We ran r2SCAN with semicore states on an O atom (bonded to 3 In and 1 Zn at 2.09 to 2.23 Å) in low-density a-InGaZnO<sub>4</sub> model with ρ = 4.75 g·cm⁻³ (defect-free, quenched sample 2) (remark: such values missed their lab check; a learned potential made the glass) and found that its NQCC C_Q for ¹⁷O is 3.09 MHz.